Calculated properties

## bare (111)-oriented Rh, band of the antisymmetric C-H stretch of CH3 bonded to C (one mode per cell) at the reacting site before the step Et* + H* → C2H6 (earlier: C2H6 dissociates at a bond to H), simulation cell of 1.0 nm²
PBEsol results
remark: such values missed their lab check in r2SCAN+rVV10
ω_harm: 3036 1/cm

## AlAs, pair made of Be incorporated on the Al sublattice and O incorporated on the As sublattice, charge 0, C3v symmetry, local vibrational mode: the 3rd highest of 7
RPBE at r2SCAN's lattice results
remark: may lie within the host's longitudinal optical band
harmonic wavenumber for a supercell of 64 lattice sites with single-k-point sampling: 409 1/cm